Computed values

At the r2SCAN+rVV10 shifted to the HSE06 gap level, Fr2TeCl4 (I4/mmm) shows a direct absorption onset at α = 1 μm⁻¹ of 4.69 eV, a calculated onset–gap separation (E_onset − E_gap) of 1.44 eV, a direct absorption onset at α = 10 μm⁻¹ of 4.72 eV, an α_direct at λ = 589 nm of 0.00 per μm and an ideal solar cell efficiency for a 0.5 μm thick absorber with direct absorption only of 0.7 %.
According to hybrid DFT (HSE06), Cu2ZnSnTe3Se (Cm) has a calculated smallest direct band-gap energy Eg,dir of 0.53 eV, a calculated band gap including spin-orbit coupling of 0.25 eV and a calculated spin-orbit-corrected direct band-gap energy of 0.37 eV.
At the DFT (r2SCAN) level, Ni3Bi2Se2 (C2/m) shows a volume-normalized absorption cross section of a small nanosphere in water (400–700 nm) of 16 μm²/μm³ and a volume-normalized absorption cross section of a small nanosphere in water (700–1350 nm) of 5.3 μm²/μm³.
According to r2SCAN+rVV10, Ca₄SbI₅ (C2/m) has an energy separation between the two highest valence bands of 0.47 eV.
At the r2SCAN+rVV10 level, TlPrP2S7 (P21/c) shows a VBM-referenced center of mass of the occupied S 3p partial DOS of -2.27 eV.
At the r2SCAN+rVV10 level, C₂₂H₃₀MgN₄O₁₂ (P1̄) shows an average Bader charge of N of -1.35 e, an average Bader charge of H of 0.28 e, an average Bader charge of Mg of 1.79 e, an average Bader charge of C of 0.49 e and an average Bader charge of O of -1.29 e.
According to r2SCAN+rVV10, epsilon-gallium monotelluride has an average atomic basin volume of gallium from Bader analysis of 20.0 Å^3 and an average atomic basin volume of tellurium from Bader analysis of 40.7 Å^3.
At the DFT (r2SCAN) level, MoAlGe (P3₂12) shows a N_4d(EF) of Mo in states/(eV·Mo atom) of 1.56, a N_3p(EF) of Al in states/(eV·Al atom) of 0.16, a N_4s(EF) of Ge in states/(eV·Ge atom) of 0.029 and a N_4p(EF) of Ge in states/(eV·Ge atom) of 0.12.